pristine (100) surface of TiN, reaction Ru(tmm)(CO)3 → Ru(tmm)(CO)2* + CO* (Ru(tmm)(CO)3 = tricarbonyl(trimethylenemethane)ruthenium) at a full inhibitor layer of hexanethiol (bound by HexSH → C6H13S* + ½ H2; 5.6 per nm²), supercell area 1.78 nm², p_gas = 10 Pa; transition-state theory on rev-vdW-DF2//r²SCAN+rVV10 (remark: not checked against measurements; from a constrained structure, not a true saddle; its electronic state is in doubt; other bonds change too; the final products' energy is unknown; with estimated vibrations); base-10 logarithm of the per-site net rate in s⁻¹ at 150 °C, assuming no competing reactions: -87.1; base-10 logarithm of the per-site net rate in s⁻¹ at 250 °C, assuming no competing reactions: -70.9; base-10 logarithm of the per-site net rate in s⁻¹ at 350 °C, assuming no competing reactions: -59.9
a single Cu adatom on Ru(0001) under 1.5% of biaxial compression; transition-state theory on r²SCAN+rVV10 (remark: not checked against measurements; the program warned about an electronic state); k_hop per path along the easiest direction (T = 25 °C): 2.3e+10 s⁻¹; k_hop per path along the easiest direction (T = 100 °C): 5.5e+10 s⁻¹